Relaxed structures from a DFT study of interstitial H near the interface of Al2O3 on In0.5Ga0.5As(110)

They can include metastable forms and reference structures, such as a clean host or a free molecule. Learned potentials proposed many of the starting structures, and made any amorphous part.

A periodic cell (Al60As54Ga30H5In24O90, net moment 1 μB), relaxed in HSE06:
263
Lattice="11.849 0 0 0 12.4576 0 0.4713 -0.3127 30.4117" pbc="T T T"
As 1.662 4.135 0.134
As 1.622 8.242 0.175
As 7.367 8.262 0.175
As 1.639 -0.003 0.3
As 7.816 4.137 0.423
Ga 3.094 6.208 0.473
Ga 9.078 1.903 0.638
Ga 8.903 6.452 0.653
Ga 8.953 10.024 0.721
Ga 2.734 10.307 0.807
As 7.752 12.278 0.822
Ga 2.774 2.108 0.866
H 8.573 12.293 2.099
In 0.241 4.127 2.344
In 0.284 8.223 2.43
In 6.105 4.181 2.474
As 10.463 6.194 2.537
In 6.067 8.217 2.458
In 0.186 12.368 2.488
As 10.498 2.037 2.617
As 4.47 2.12 2.625
As 4.436 6.18 2.564
As 4.415 10.262 2.591
As 10.469 10.251 2.632
In 5.85 12.399 2.688
As 7.671 8.235 4.549
Ga 8.968 2.054 4.608
As 1.7 4.117 4.57
As 7.643 4.136 4.587
Ga 9.062 6.183 4.609
As 1.75 8.21 4.608
Ga 9.009 10.322 4.646
As 1.749 12.39 4.621
As 7.605 -0.048 4.656
Ga 3.075 2.057 4.697
Ga 3.142 6.149 4.655
Ga 3.091 10.286 4.686
In 11.887 0.01 6.593
As 10.312 2.071 6.671
In 0.121 4.103 6.663
In 6.075 4.09 6.7
As 4.483 6.159 6.722
As 10.382 6.179 6.705
In 0.133 8.246 6.66
In 6.125 8.195 6.653
As 4.548 10.267 6.673
As 10.387 10.331 6.702
In 6.06 -0.056 6.775
As 4.458 2.023 6.758
As 7.66 -0.044 8.834
As 1.35 0.473 8.781
Ga 9.015 2.039 8.803
Ga 3.084 2.174 8.825
As 7.647 4.105 8.8
As 1.686 4.173 8.774
Ga 3.085 6.177 8.766
Ga 9.033 6.175 8.8
As 1.704 8.194 8.754
As 7.673 8.245 8.771
Ga 3.255 10.08 8.752
Ga 9.023 10.336 8.773
H 2.31 11.485 8.762
As 4.474 6.163 10.811
As 4.548 10.271 10.825
As 10.371 10.333 10.84
In 6.044 -0.045 10.902
As 4.443 2.02 10.9
As 10.306 2.084 10.93
In 6.055 4.086 10.889
In 11.979 4.097 10.89
As 10.388 6.179 10.891
In 6.112 8.196 10.877
In 11.989 8.26 10.859
In 11.879 0.013 10.962
As 1.764 -0.093 12.926
As 1.764 4.092 12.95
Ga 3.119 6.17 12.864
As 1.759 8.252 12.906
Ga 3.171 10.305 12.858
Ga 8.919 10.362 12.854
As 7.578 -0.006 13.018
Ga 3.114 2.005 13.012
Ga 8.937 2.066 12.991
As 7.577 4.139 13.024
Ga 9.013 6.169 12.97
As 7.641 8.225 12.983
In 11.861 -0.108 14.878
In 11.946 8.327 14.936
As 10.277 10.298 14.861
As 4.578 10.394 14.883
As 10.459 2.054 14.96
In 12.049 4.101 15.041
As 4.37 6.176 14.987
As 10.447 6.169 15.004
In 6.003 8.22 15.048
In 5.977 4.101 15.123
As 4.452 2 15.155
In 6.232 -0.003 15.313
Ga 2.602 6.46 16.699
Ga 3.018 10.305 16.742
As 1.619 -0.089 16.925
Ga 8.931 10.279 16.932
Ga 2.804 2.033 17.026
As 7.897 3.863 16.964
Ga 9.014 6.044 17.007
As 1.367 8.49 17.148
As 7.575 8.084 17.174
Ga 9.553 1.816 17.259
As 1.489 4.254 17.331
As 7.816 -0.002 17.44
H 3.97 10.41 18.008
H 7.141 3.985 18.27
O 3.582 6.633 18.334
O 10.329 9.977 18.297
O 10.773 2.795 18.448
O 3.396 1.447 18.904
O 9.96 5.531 18.854
O 10.466 0.458 19.059
O 4.977 4.056 19.144
Al 11.31 4.405 19.071
Al 10.983 11.326 19.218
Al 2.098 0.133 19.292
Al 3.788 5.277 19.407
Al 3.86 7.842 19.579
Al 7.037 8.435 19.622
O 5.161 9.019 19.586
Al 9.734 9.094 19.732
O 8.044 9.863 19.694
O 0.793 11.168 19.736
O 8.759 7.651 19.879
Al 11.157 1.8 19.955
Al 4.017 2.676 19.999
O 6.263 11.558 20.074
O 2.776 4.077 20.238
O 1.101 1.353 20.273
Al 8.995 6.017 20.255
Al 4.852 10.605 20.335
O 3.197 11.271 20.255
O 5.932 2.292 20.423
Al 6.233 4.009 20.403
O 0.722 5.707 20.427
O 2.297 8.361 20.35
O 7.342 5.375 20.541
O 4.52 6.493 20.522
Al 1.886 10.099 20.54
O 10.939 3.595 20.726
O 11.281 8.528 20.676
Al 6.31 0.667 20.766
O 10.066 10.722 20.773
Al 8.091 11.188 20.772
Al 0.79 7.391 20.907
O 8.039 0.512 21.119
O 6.691 7.938 21.395
Al 1.657 4.612 21.496
Al 5.931 6.313 21.608
O 10.665 1.191 21.694
O 3.541 2.136 21.68
Al 1.849 1.781 21.798
O 5.438 4.496 21.92
O 9.828 5.918 21.871
Al 11.178 9.935 21.979
O 5.233 0.404 22.081
O 4.972 10.178 22.109
Al 9.009 1.398 22.235
Al 10.216 4.185 22.237
O 1.187 9.95 22.155
O 7.75 10.474 22.402
O 1.134 3.197 22.523
Al 6.447 9.246 22.55
O 8.745 3.13 22.608
O 2.617 5.431 22.725
O 0.569 7.077 22.718
O 1.409 0.498 22.965
Al 4.815 1.963 22.998
Al 10.63 7.141 23.002
Al 11.463 0.413 23.06
O 5.188 6.583 23.175
O 10.422 8.869 23.188
Al 4.752 11.598 23.241
Al 4.314 5.021 23.338
O 11.037 11.232 23.296
O 8.938 0.426 23.713
O 11.13 4.374 23.721
Al 1.959 9.658 23.72
O 2.885 8.176 23.833
O 6.444 1.958 23.888
Al 1.96 6.614 23.918
O 4.272 3.409 24.047
Al 7.95 11.379 23.954
Al 7.594 3.288 24.109
O 3.197 10.893 24.135
O 4.085 0.726 24.162
O 6.128 8.722 24.18
O 6.251 11.68 24.19
Al 0.465 2.984 24.3
O 11.178 1.55 24.369
Al 4.52 7.64 24.403
Al 2.342 0.557 24.488
O 10.122 6.698 24.619
Al 10.714 10.033 24.598
O 6.932 4.742 24.652
O 3.59 6.02 24.909
O 0.692 9.68 24.913
O 2.059 2.231 24.96
O 8.864 10.27 24.955
Al 9.503 1.271 25.225
Al 5.998 0.66 25.269
O 8.817 2.906 25.347
Al 11.233 5.327 25.26
O 0.902 6.389 25.39
Al 3.69 2.782 25.578
O 12.091 3.833 25.857
Al 6.549 8.493 25.896
O 2.049 -0.203 26.042
O 7.714 0.458 25.952
Al 3.319 11.027 25.974
O 7.522 6.999 26.067
Al 9.271 7.019 26.149
O 4.817 8.162 26.122
O 5.012 1.795 26.336
Al 6.848 5.298 26.281
O 4.928 11.458 26.302
O 10.77 10.309 26.372
Al 3.777 5.606 26.639
O 2.99 3.981 26.737
O 10.193 5.635 26.753
O 2.519 9.706 26.819
Al 0.652 9.941 26.766
Al 8.98 10.088 26.778
O 10.082 1.404 26.873
O 7.133 9.805 26.913
Al 8.979 3.037 27.149
O 5.369 5.426 27.065
Al 1.178 6.811 27.136
Al 1.32 3.662 27.253
O 9.448 8.359 27.272
O 2.895 6.958 27.428
O 7.724 4.292 27.477
Al 3.734 8.561 27.508
O 12.148 8.27 27.575
Al 7.918 0.33 27.715
Al 5.755 10.723 27.68
Al 1.758 0.311 27.827
O 0.943 1.968 27.817
O 0.739 5.265 27.942
O 0.498 11.45 27.954
O 9.07 11.456 27.968
Al 4.962 1.197 28.078
O 3.396 0.537 28.239
Al 11.084 1.845 28.231
O 6.283 -0.136 28.288
O 8.04 1.976 28.266
O 10.401 3.495 28.303
Al 10.853 5.198 28.338
O 4.738 9.572 28.47
Al 10.662 8.244 28.608
Al 6.951 3.304 28.848
Al 10.719 11.471 28.768
O 5.433 2.553 29.022
O 10.509 6.595 29.335
O 10.694 0.697 29.487
O 10.579 9.804 29.474
H 4.643 5.906 29.736

A periodic cell (Al60As54Ga30H5In24O90, charge -1), relaxed in HSE06:
263
Lattice="11.849 0 0 0 12.4576 0 0.4713 -0.3127 30.4117" pbc="T T T"
As 1.675 4.13 0.105
As 1.607 8.264 0.175
As 7.348 8.267 0.157
As 1.665 0.051 0.282
As 7.807 4.143 0.429
Ga 3.078 6.222 0.47
Ga 9.051 1.905 0.664
Ga 8.877 6.459 0.664
Ga 8.92 10.032 0.721
Ga 2.714 10.337 0.81
As 7.714 12.288 0.813
Ga 2.853 2.146 0.923
H 8.503 12.286 2.108
In 0.216 4.15 2.295
In 0.261 8.239 2.429
In 6.049 8.234 2.442
In 0.152 12.377 2.432
In 6.048 4.104 2.457
As 4.448 6.183 2.547
As 10.431 6.214 2.546
As 10.485 2.051 2.628
As 4.42 10.293 2.573
As 10.436 10.26 2.623
In 5.764 0.052 2.657
As 4.34 2.171 2.811
As 1.652 4.206 4.517
As 7.569 -0.043 4.617
Ga 8.969 2.032 4.647
As 7.638 4.126 4.569
Ga 3.124 6.177 4.616
Ga 9.021 6.195 4.628
As 1.729 8.225 4.605
As 7.62 8.257 4.564
Ga 8.977 10.337 4.647
As 1.681 12.307 4.565
Ga 3.075 10.29 4.653
Ga 2.574 2.046 5.315
H 1.534 2.04 6.59
In 0.115 4.104 6.637
In 0.128 -0.029 6.664
As 10.344 2.029 6.702
In 6.074 4.122 6.679
As 4.449 6.17 6.707
As 10.353 6.183 6.719
In 6.044 8.243 6.669
In 11.934 8.264 6.651
As 4.459 10.329 6.705
As 10.35 10.352 6.705
In 6.062 -0.056 6.753
As 4.514 2.037 6.825
As 1.687 8.263 8.738
As 1.707 -0.05 8.773
As 7.639 -0.047 8.838
Ga 3.077 2.045 8.83
Ga 9.001 2.032 8.78
As 1.685 4.118 8.767
As 7.638 4.109 8.793
Ga 3.052 6.183 8.756
Ga 9.001 6.189 8.794
As 7.629 8.255 8.77
Ga 3.065 10.334 8.753
Ga 8.997 10.331 8.768
As 4.448 6.176 10.803
In 6.04 8.244 10.845
In 11.969 8.268 10.837
As 4.47 10.331 10.79
As 10.355 10.337 10.837
In 6.022 -0.023 10.902
In 11.971 -0.047 10.851
As 4.424 2.035 10.935
As 10.368 2.034 10.867
In 6.034 4.097 10.865
In 11.977 4.102 10.869
As 10.376 6.18 10.88
Ga 8.91 10.36 12.845
As 1.739 -0.078 12.932
Ga 8.978 2.037 12.93
As 1.752 4.098 12.948
Ga 3.1 6.181 12.857
Ga 8.992 6.179 12.942
As 1.746 8.267 12.893
Ga 3.151 10.334 12.856
As 7.579 -0.006 13.008
Ga 3.106 2.008 13.03
As 7.597 4.117 12.98
As 7.603 8.236 12.951
In 11.845 -0.106 14.877
As 10.453 2.062 14.94
In 11.946 8.33 14.927
As 10.265 10.295 14.862
As 4.577 10.398 14.876
In 12.036 4.114 15.03
As 4.371 6.169 14.975
As 10.428 6.182 14.99
In 5.997 8.22 15.038
In 5.986 4.089 15.074
As 4.449 1.999 15.169
In 6.238 -0.001 15.307
Ga 2.607 6.451 16.697
Ga 3.02 10.305 16.738
As 1.612 -0.093 16.929
As 7.884 3.881 16.947
Ga 8.934 10.281 16.937
Ga 2.799 2.029 17.033
Ga 9.009 6.056 16.998
As 1.373 8.483 17.14
Ga 9.517 1.849 17.22
As 7.566 8.089 17.175
As 1.475 4.249 17.329
As 7.818 0.006 17.444
H 3.969 10.408 18.008
H 7.117 3.987 18.246
O 3.583 6.624 18.336
O 10.331 9.965 18.303
O 10.751 2.772 18.44
O 3.394 1.442 18.911
O 9.953 5.521 18.852
O 10.458 0.434 19.091
Al 11.29 4.38 19.053
O 4.981 4.048 19.152
Al 10.989 11.311 19.227
Al 2.097 0.127 19.296
Al 3.792 5.271 19.412
Al 3.863 7.836 19.579
Al 7.04 8.43 19.626
O 5.163 9.015 19.588
Al 9.739 9.084 19.74
O 8.048 9.856 19.697
O 0.799 11.155 19.742
O 8.762 7.642 19.886
Al 11.149 1.785 19.956
Al 4.017 2.669 20.007
O 6.268 11.552 20.079
O 2.78 4.071 20.242
O 1.098 1.346 20.277
Al 9 6.007 20.261
Al 4.856 10.6 20.342
O 3.202 11.266 20.26
O 5.934 2.284 20.432
Al 6.235 4.002 20.412
O 0.736 5.706 20.442
O 2.304 8.356 20.355
O 7.346 5.366 20.546
O 4.525 6.489 20.523
Al 1.894 10.093 20.549
O 10.934 3.586 20.718
O 11.29 8.518 20.68
Al 6.313 0.658 20.776
O 10.069 10.704 20.782
Al 8.1 11.181 20.777
Al 0.8 7.386 20.919
O 8.041 0.505 21.129
O 6.693 7.933 21.399
Al 1.664 4.607 21.502
Al 5.932 6.308 21.613
O 10.669 1.191 21.707
O 3.538 2.132 21.688
Al 1.845 1.775 21.804
O 5.439 4.493 21.925
O 9.836 5.908 21.876
Al 11.187 9.923 21.985
O 5.226 0.394 22.082
O 4.973 10.17 22.114
Al 9.012 1.392 22.242
Al 10.228 4.174 22.242
O 1.195 9.94 22.164
O 7.755 10.465 22.404
O 1.13 3.193 22.525
O 8.75 3.125 22.611
Al 6.451 9.241 22.556
O 2.623 5.423 22.733
O 0.576 7.072 22.729
O 1.409 0.49 22.971
Al 4.813 1.952 23.007
Al 10.637 7.129 23.012
Al 11.463 0.406 23.071
O 5.191 6.578 23.18
O 10.425 8.858 23.191
Al 4.75 11.59 23.248
Al 4.318 5.014 23.349
O 11.043 11.222 23.298
O 8.949 0.417 23.718
O 11.134 4.364 23.733
Al 1.966 9.651 23.733
O 2.892 8.168 23.839
O 6.448 1.947 23.885
Al 1.966 6.606 23.929
Al 7.957 11.372 23.958
Al 7.596 3.277 24.113
O 4.276 3.401 24.053
O 3.201 10.887 24.147
O 4.084 0.716 24.166
O 6.133 8.715 24.185
O 6.258 11.674 24.181
Al 0.47 2.977 24.317
O 11.182 1.542 24.381
Al 4.525 7.633 24.412
Al 2.339 0.547 24.5
O 6.936 4.735 24.649
O 10.129 6.688 24.628
Al 10.719 10.022 24.601
O 3.593 6.012 24.916
O 0.694 9.666 24.917
O 2.066 2.225 24.957
O 8.867 10.258 24.954
Al 9.504 1.262 25.234
Al 5.998 0.642 25.277
Al 11.242 5.317 25.275
O 8.819 2.898 25.35
O 0.907 6.385 25.398
Al 3.691 2.776 25.587
O 12.105 3.827 25.873
Al 6.554 8.488 25.902
O 7.723 0.446 25.95
Al 3.323 11.039 25.997
O 2.037 -0.211 26.051
O 7.528 6.993 26.066
O 4.823 8.155 26.128
Al 9.277 7.012 26.158
O 5.022 1.793 26.33
Al 6.854 5.292 26.279
O 4.946 11.458 26.288
O 10.773 10.308 26.367
Al 3.777 5.599 26.649
O 2.991 3.975 26.745
O 10.195 5.626 26.76
O 2.525 9.704 26.822
Al 0.654 9.942 26.773
Al 8.988 10.084 26.781
O 10.083 1.4 26.881
O 7.141 9.802 26.913
O 5.373 5.421 27.057
Al 1.179 6.813 27.146
Al 8.987 3.037 27.154
Al 1.325 3.657 27.292
O 9.454 8.356 27.273
O 2.897 6.957 27.428
O 7.734 4.294 27.474
Al 3.737 8.558 27.515
O 12.147 8.271 27.576
Al 7.932 0.33 27.717
Al 5.766 10.726 27.677
O 0.946 1.953 27.827
Al 1.762 0.294 27.875
O 0.736 5.271 27.95
O 0.496 11.431 27.965
O 9.076 11.452 27.967
Al 4.974 1.199 28.076
O 3.422 0.505 28.199
Al 11.087 1.836 28.244
O 6.294 -0.134 28.282
O 8.04 1.978 28.261
O 10.41 3.49 28.305
Al 10.852 5.196 28.353
O 4.746 9.578 28.46
Al 10.664 8.243 28.62
Al 10.72 11.466 28.787
Al 6.958 3.309 28.853
O 5.434 2.566 29.002
O 10.506 6.597 29.338
O 10.695 0.687 29.493
O 10.572 9.8 29.48
H 4.615 5.943 29.719

A periodic cell (Al60As54Ga30H5In24O90, charge +1), relaxed in HSE06:
263
Lattice="11.849 0 0 0 12.4576 0 0.4713 -0.3127 30.4117" pbc="T T T"
As 1.68 4.13 0.131
As 1.631 8.198 0.17
As 7.377 8.258 0.164
As 1.643 12.443 0.288
As 7.831 4.145 0.424
Ga 3.124 6.181 0.474
Ga 9.097 1.919 0.619
Ga 8.921 6.458 0.641
Ga 8.956 10.032 0.704
Ga 2.753 10.286 0.701
Ga 2.79 2.096 0.838
As 7.78 12.288 0.817
H 8.606 12.304 2.09
In 0.26 4.114 2.333
In 0.29 8.202 2.416
In 6.082 8.184 2.439
In 6.145 4.148 2.487
As 10.472 6.174 2.533
As 4.444 10.245 2.479
In 0.184 12.348 2.466
As 10.519 2.027 2.607
As 4.483 2.103 2.612
As 4.463 6.143 2.576
As 10.475 10.228 2.622
In 5.868 12.389 2.656
As 7.681 8.191 4.541
Ga 3.058 10.278 4.506
Ga 9.043 2 4.623
As 1.704 4.087 4.571
As 7.68 4.074 4.616
Ga 3.145 6.117 4.644
Ga 9.08 6.138 4.603
As 1.755 8.185 4.602
Ga 9.016 10.285 4.628
As 1.738 12.371 4.607
As 7.638 12.387 4.627
Ga 3.082 2.027 4.671
As 4.719 10.278 6.345
In 0.111 8.225 6.639
As 10.386 1.966 6.721
In 6.076 4.048 6.706
In 0.126 4.051 6.662
As 4.46 6.111 6.734
As 10.391 6.132 6.711
In 6.154 8.091 6.653
As 10.36 10.287 6.703
In 0.121 12.341 6.67
In 6.133 0.009 6.752
As 4.439 1.992 6.756
H 3.776 10.228 7.552
As 1.657 -0.068 8.814
Ga 3.081 1.997 8.845
Ga 9.029 1.965 8.819
As 1.678 4.044 8.785
As 7.652 4.032 8.8
Ga 3.089 6.096 8.797
Ga 9.023 6.112 8.796
As 1.654 8.156 8.776
As 7.652 8.191 8.789
Ga 9.011 10.275 8.782
As 7.645 12.352 8.86
Ga 2.766 10.269 9.27
As 4.455 6.081 10.832
In 6.022 -0.064 10.929
In 11.929 -0.104 10.939
As 4.412 1.97 10.921
As 10.338 1.966 10.932
In 6.051 4.007 10.882
In 11.968 4.016 10.909
As 10.348 6.078 10.895
In 6.047 8.136 10.866
In 11.915 8.169 10.89
As 10.339 10.266 10.857
As 4.495 10.254 10.956
Ga 3.099 6.091 12.887
Ga 8.929 6.059 12.948
As 1.734 8.173 12.901
Ga 8.879 10.29 12.867
Ga 3.09 1.939 13.044
Ga 8.952 1.934 13.025
As 1.738 4.021 12.97
As 7.558 4.001 13.012
As 7.589 8.154 12.969
Ga 3.132 10.241 13.033
As 1.743 12.297 12.974
As 7.527 -0.102 13.051
In 11.805 8.166 14.821
As 10.256 10.228 14.85
In 11.869 12.259 14.945
As 10.457 1.952 15.012
As 10.334 6.031 14.966
As 4.365 6.09 14.989
In 5.993 4.021 15.148
In 12.012 4.023 15.059
In 6.011 8.121 15.086
As 4.513 10.255 15.087
As 4.445 1.934 15.16
In 6.179 -0.086 15.369
Ga 2.556 6.339 16.67
Ga 2.76 9.947 16.791
Ga 8.937 10.242 16.936
Ga 2.817 1.966 17.034
As 7.9 3.795 16.995
Ga 8.984 5.995 17.045
As 1.688 12.23 16.967
As 1.075 8.203 17.082
As 7.584 8.053 17.2
Ga 9.589 1.736 17.342
As 1.476 4.161 17.326
As 7.809 -0.058 17.442
H 3.483 9.519 18.233
H 7.099 3.897 18.274
O 3.549 6.675 18.262
O 10.353 10.013 18.295
O 10.764 2.842 18.47
O 3.402 1.486 18.909
O 9.948 5.559 18.854
O 10.495 0.508 19.002
O 4.973 4.131 19.123
Al 11.313 4.453 19.102
Al 11.005 11.368 19.212
Al 2.115 0.162 19.32
Al 3.815 5.389 19.407
Al 3.854 8.013 19.391
Al 7.056 8.498 19.647
O 5.252 9.116 19.599
Al 9.753 9.147 19.741
O 8.072 9.923 19.696
O 0.806 11.214 19.766
O 8.777 7.706 19.875
Al 11.168 1.848 19.961
Al 4.011 2.758 19.98
O 6.285 11.629 20.094
O 2.788 4.171 20.22
O 3.237 11.291 20.219
O 1.111 1.398 20.269
Al 8.991 6.072 20.257
O 2.278 8.395 20.306
O 5.927 2.365 20.427
Al 6.229 4.085 20.382
O 0.688 5.737 20.403
O 4.547 6.658 20.424
Al 4.899 10.657 20.398
O 7.34 5.44 20.52
Al 1.912 10.126 20.535
O 10.945 3.633 20.742
O 11.285 8.581 20.68
Al 6.32 0.742 20.778
O 10.088 10.79 20.767
Al 8.099 11.252 20.773
Al 0.792 7.433 20.878
O 8.053 0.585 21.11
O 6.733 8.001 21.418
Al 1.658 4.67 21.483
Al 5.896 6.413 21.567
O 10.672 1.22 21.676
O 3.544 2.199 21.659
Al 1.857 1.836 21.796
O 5.398 4.601 21.871
O 9.831 5.973 21.867
Al 11.197 9.991 21.978
O 5.236 0.46 22.085
Al 9.024 1.457 22.234
Al 10.223 4.247 22.239
O 1.208 10.001 22.153
O 4.992 10.235 22.153
O 7.761 10.542 22.409
O 1.145 3.253 22.512
O 8.759 3.188 22.61
Al 6.475 9.297 22.575
O 2.615 5.496 22.709
O 0.574 7.124 22.698
O 1.42 0.549 22.956
Al 4.813 2.025 22.982
Al 10.637 7.198 22.993
Al 11.475 0.461 23.052
O 5.166 6.666 23.144
O 10.433 8.926 23.188
Al 4.312 5.091 23.319
O 11.05 11.283 23.301
Al 4.765 11.665 23.268
O 8.948 0.485 23.712
O 11.144 4.43 23.715
Al 1.963 9.716 23.722
O 2.887 8.237 23.848
O 6.456 2.03 23.872
Al 1.962 6.674 23.906
O 4.28 3.472 24.025
Al 7.962 11.439 23.962
Al 7.614 3.356 24.105
O 3.189 10.967 24.138
O 4.092 0.798 24.16
O 6.145 8.771 24.201
O 6.264 11.756 24.21
Al 0.476 3.039 24.288
O 11.185 1.608 24.351
Al 4.525 7.699 24.404
Al 2.351 0.598 24.484
O 10.131 6.749 24.614
Al 10.72 10.084 24.602
O 6.933 4.798 24.653
O 3.603 6.072 24.9
O 0.697 9.736 24.918
O 2.066 2.277 24.95
O 8.869 10.327 24.964
Al 6.045 0.766 25.246
Al 9.522 1.333 25.218
O 8.83 2.965 25.347
Al 11.244 5.378 25.252
O 0.912 6.439 25.384
Al 3.701 2.827 25.555
O 12.097 3.881 25.848
Al 6.555 8.532 25.914
O 2.054 -0.151 26.045
O 7.733 0.529 25.952
Al 3.308 11.064 25.981
O 7.53 7.04 26.077
Al 9.278 7.061 26.144
O 4.823 8.207 26.132
O 5.026 1.844 26.328
Al 6.852 5.342 26.287
O 4.913 11.457 26.321
O 10.773 10.344 26.383
Al 3.788 5.651 26.627
O 3.003 4.024 26.72
O 10.206 5.681 26.748
O 2.515 9.743 26.83
Al 0.654 9.978 26.77
Al 8.983 10.126 26.785
O 10.1 1.456 26.867
O 7.138 9.84 26.937
O 5.375 5.471 27.073
Al 1.19 6.849 27.132
Al 8.986 3.08 27.151
Al 1.334 3.702 27.231
O 9.452 8.396 27.276
O 2.905 6.997 27.429
O 7.727 4.329 27.482
Al 3.737 8.601 27.513
O 12.155 8.304 27.579
Al 7.918 0.369 27.713
Al 5.748 10.752 27.695
Al 1.763 0.361 27.815
O 0.951 2.016 27.814
O 0.755 5.299 27.939
O 0.503 11.497 27.954
O 9.074 11.502 27.97
Al 4.966 1.234 28.068
Al 11.094 1.893 28.228
O 6.284 -0.099 28.285
O 3.395 0.592 28.252
O 8.052 2.013 28.27
O 10.405 3.539 28.31
Al 10.87 5.236 28.327
O 4.728 9.604 28.508
Al 10.668 8.275 28.604
Al 6.955 3.335 28.846
Al 10.725 11.51 28.761
O 5.439 2.582 29.025
O 10.521 6.624 29.338
O 10.702 0.742 29.487
O 10.584 9.837 29.471
H 4.691 5.89 29.759
